Within HISS, La substituting for Si close to the interface of SiO2 with the polar 4H-SiC surfaces (3.0 Å into the amorphous SiO2 from interface 2, the C face, (000-1), of 4H-SiC against SiO2, at a site bonded to 1 C + 3 O) (remark: one site in one model; shallow levels aren't counted; includes a wider rearrangement of the stack) is found to have a favoured charge state with the Fermi energy at the 4H-SiC VBM of 1 e and a defect charge state with the Fermi level at the conduction band edge of 4H-SiC of -1 e.